{"formula": "BaAg2SiS4", "sg": "I-42m", "xc": "r2SCAN", "ε_∞": 5.75}
{"formula": "monoclinic Al₂Ge₂O₇", "sg": "No. 15", "xc": "r2SCANh", "ε_∞": 2.88, "frequency of the softest optical mode at the Brillouin-zone center [cm⁻¹]": 106, "ω_max(Γ) with LO–TO splitting [cm⁻¹]": 1053}
{"formula": "Ba3NiO4", "sg": "R3c", "xc": "HSE06, on the structure from r2SCAN", "ε_∞": 3.92}
{"formula": "Sr3Mo2O9", "sg": "C2/c", "xc": "HSE06", "ε_∞": 4.06, "frequency of the softest optical mode at the Brillouin-zone center [cm⁻¹]": 25, "ω_max(Γ) with LO–TO splitting [cm⁻¹]": 916}
{"formula": "orthorhombic BaLu₂O₄", "sg": "No. 62", "xc": "r2SCAN0", "ε_∞": 3.72, "frequency of the softest optical mode at the Brillouin-zone center [cm⁻¹]": 53, "ω_max(Γ) with LO–TO splitting [cm⁻¹]": 600}
{"formula": "orthorhombic CaAg₂SiSe₄", "sg": "No. 23", "xc": "r2SCANh", "ε_∞": 6.33, "frequency of the softest optical mode at the Brillouin-zone center [cm⁻¹]": 37, "ω_max(Γ) with LO–TO splitting [cm⁻¹]": 433}
{"formula": "monoclinic InAl₂Sb₃", "sg": "No. 9", "xc": "r2SCANh", "ε_∞": 10.70, "frequency of the softest optical mode at the Brillouin-zone center [cm⁻¹]": 45, "ω_max(Γ) with LO–TO splitting [cm⁻¹]": 327}
{"formula": "monoclinic LuMoO₄", "sg": "No. 15", "xc": "HSE06, on the structure from r2SCAN+U", "ε_∞": 4.79}